First-principles data

Compound, Symmetry, Theory, Result
TlNi3O6, C2/m, HSE06, calculated Eg 1.72 eV
Bi1 Te1 Y1, P4/nmm, r2SCAN+rVV10, position of the reflectivity dip 610 nm; reflectivity at the dip 32 %
As1 Co2 P1, Pmn21, r2SCAN, average volume of cobalt atoms by Bader partitioning 9.9 Å³; average volume of arsenic atoms by Bader partitioning 15.1 Å³; average volume of phosphorus atoms by Bader partitioning 14.0 Å³
C2H5KN3O4PS, P-1, r2SCAN+rVV10, elastic modulus c44 9.2 GPa; elastic modulus c55 10.2 GPa; elastic modulus c66 16.4 GPa; elastic modulus c14 1.0 GPa; elastic modulus c15 0.2 GPa; elastic modulus c16 11.4 GPa
weberite-type Na2NiCrF7, -, r2SCAN+U, hole effective mass along the b axis 18 mₑ; hole effective mass along the a axis 30 mₑ; hole eff. mass (c direction) 32 mₑ
C2 Hg1 O6 Rb2, C2/m, r2SCAN with spin–orbit coupling, spin splitting ΔEVB 0.00 meV; valence-band spin-splitting strength αv 0.00 eV Å; conduction-electron spin splitting 0.00 meV; linear spin-splitting coefficient of the conduction band 0.00 eV Å
Sc3ZrAl2, P4/mmm, r2SCAN, imaginary part of the interband dielectric function at 3 eV 14; imaginary part of the interband dielectric function at 5 eV 5.5
Hf2 S4 Sr1, Cmcm, r2SCAN, reflectance (λ = 450 nm) 23 %; reflectance (λ = 550 nm) 26 %; reflectance (λ = 633 nm) 23 %; reflectance (λ = 650 nm) 24 %